Task: estimate the r2SCAN+rVV10 result for Cs$_2$Te$_2$S (space group Pnma).
Answer: pressure dependence of the mean index of refraction d⟨n⟩/dP 165.72 10⁻³ per GPa, maximum stress-optic constant C 541.9 per TPa, maximum acousto-optic figure of merit M$_2$ for longitudinal waves 4916.9 10⁻¹⁵ s³/kg and Brillouin figure (n⁷p²/ρv)_max 5770 10⁻⁹ m² s/kg

Q: What does r2SCAN+rVV10 give for SrPtH4 (space group C2/c)?
A: The pressure dependence of the mean index of refraction d⟨n⟩/dP is 21.39 10⁻³ per GPa, the maximum stress-optic constant C is 19.06 per TPa, the maximum acousto-optic figure of merit M$_2$ for longitudinal waves is 53.50 10⁻¹⁵ s³/kg and the Brillouin figure (n⁷p²/ρv)_max is 634 10⁻⁹ m² s/kg.